HSE06 run on SnGeTe3 (Ima2), (010)-oriented surface, film thickness 6.3 Å finished: computed band gap = 0.00 eV